{"formula": "W(110) (clean surface)", "case": "Mo(CO)6 adsorbed on a full inhibitor layer of trimethoxy(propyl)silane (bound by Si(nPr)(OMe)3 → SiC5H13O2* + CH2O* + ½ H2; 2.0 per nm²), 1.48 nm² periodic slab, gas held at 10 Pa", "xc": "transition-state theory on r2SCAN+rVV10", "remark": "not checked against measurements; with estimated vibrations", "common logarithm of the fraction of sites occupied by the intact molecule at equilibrium at 250 °C, disregarding reactions": -7.2}
{"formula": "Mo(110) (clean surface)", "case": "NH3 adsorbed, 1.12 nm² periodic slab, gas held at 10 Pa", "xc": "transition-state theory on r2SCAN+rVV10", "common logarithm of the fraction of sites occupied by the intact molecule at equilibrium at 250 °C, disregarding reactions": -0.3}
{"formula": "a-Si3N4 with 4.3 NH2/nm² and 4.3 NH/nm²", "case": "RuO4 adsorbed on a full inhibitor layer of benzotriazole (bound by benzotriazole + NH2* → C6H4N3* + NH3; 3.4 per nm²), less one molecule per cell,, 1.16 nm² periodic slab, gas held at 10 Pa", "xc": "transition-state theory on HSE06-D3(BJ)//r2SCAN+rVV10", "remark": "not checked against measurements; one patch of a glass that a learned potential made; the slab has a lower form; with estimated vibrations", "common logarithm of the fraction of sites occupied by the intact molecule at equilibrium at 250 °C, disregarding reactions": -5.7}
{"formula": "Ru(0001) (clean surface)", "case": "tetrakis(dimethylamido)titanium adsorbed on a full inhibitor layer of (dimethylamino)trimethylsilane (bound by SiMe3(NMe2) → SiC5H14N* + ½ H2; 1.9 per nm²), less one molecule per cell,, 1.57 nm² periodic slab, gas held at 10 Pa", "xc": "transition-state theory on optB88-vdW//r2SCAN+rVV10", "remark": "not checked against measurements; with estimated vibrations", "common logarithm of the fraction of sites occupied by the intact molecule at equilibrium at 250 °C, disregarding reactions": -3.5}
{"formula": "SiO2 (amorphous, Si-CH3 surface density 4.1/nm²)", "case": "aniline adsorbed, 1.45 nm² periodic slab, gas held at 10 Pa", "xc": "transition-state theory on HSE06-D3(BJ)//r2SCAN+rVV10", "remark": "not checked against measurements; one patch of a glass that a learned potential made; the slab may have a lower form", "common logarithm of the fraction of sites occupied by the intact molecule at equilibrium at 250 °C, disregarding reactions": -4.7}
{"formula": "a-Al2O3 (7.2 OH/nm²)", "case": "MoCl5 adsorbed on a full inhibitor layer of dichlorodimethylsilane (bound by SiMe2Cl2 + H* → SiC2H6Cl* + HCl; 3.6 per nm²), 1.11 nm² periodic slab, gas held at 10 Pa", "xc": "transition-state theory on r2SCAN+rVV10", "remark": "not checked against measurements; one patch of a glass that a learned potential made; the slab has a lower form; with estimated vibrations", "common logarithm of the fraction of sites occupied by the intact molecule at equilibrium at 400 °C, disregarding reactions": -9.7}
{"formula": "TiN (100), bare", "case": "RuO4 adsorbed on a full inhibitor layer of benzotriazole (bound by benzotriazole → C6H4N3* + ½ H2; 5.0 per nm²), less one molecule per cell,, 1.78 nm² periodic slab, gas held at 10 Pa", "xc": "transition-state theory on optB88-vdW//r2SCAN+rVV10", "remark": "not checked against measurements; it binds more strongly between the inhibitors; the adsorbed precursor is ionized, so this holds only at about one per cell; with estimated vibrations", "common logarithm of the fraction of sites occupied by the intact molecule at equilibrium at 250 °C, disregarding reactions": -5.4}
{"formula": "hydroxylated m-ZrO2(-111) with 4.5 bridging OH/nm²", "case": "bis(ethylcyclopentadienyl)ruthenium adsorbed on a full inhibitor layer of butanal (bound by butanal + H* → C4H9O*; 3.0 per nm²), 1.33 nm² periodic slab, gas held at 10 Pa", "xc": "transition-state theory on HSE06-D3(BJ)//r2SCAN+rVV10", "remark": "not checked against measurements; with estimated vibrations", "common logarithm of the fraction of sites occupied by the intact molecule at equilibrium at 250 °C, disregarding reactions": -7.9}
{"formula": "Cu(111) (clean surface)", "case": "tricarbonyl(cycloheptatriene)molybdenum adsorbed, 0.88 nm² periodic slab, gas held at 10 Pa", "xc": "transition-state theory on optB88-vdW//r2SCAN+rVV10", "remark": "not checked against measurements; the adsorbed molecule has a nearly broken bond", "common logarithm of the fraction of sites occupied by the intact molecule at equilibrium at 250 °C, disregarding reactions": -6.1}
{"formula": "a-HfO2 (6.7 OH/nm²)", "case": "H2 adsorbed on a full inhibitor layer of ethanol (bound by EtOH + OH* → C2H5O* + H2O; 5.9 per nm²), 1.19 nm² periodic slab, gas held at 10 Pa", "xc": "transition-state theory on r2SCAN+rVV10", "remark": "this method missed its lab check on layers' densities and losses; one patch of a glass that a learned potential made; the reference surface relaxed to a lower form", "common logarithm of the fraction of sites occupied by the intact molecule at equilibrium at 250 °C, disregarding reactions": -8.5}